Calculated properties

Calculations on gaseous ScCp3⁺ (doublet, cation of: tris(cyclopentadienyl)scandium) with ωB97X-D3(BJ) yield a Hirshfeld charge of the scandium atom of 0.41 e, a Hirshfeld group charge q(Cp) per ligand of 0.20 e, a Hirshfeld spin density on Sc of -0.07 and a Hirshfeld spin population on each cyclopentadienyl ligand of 0.36.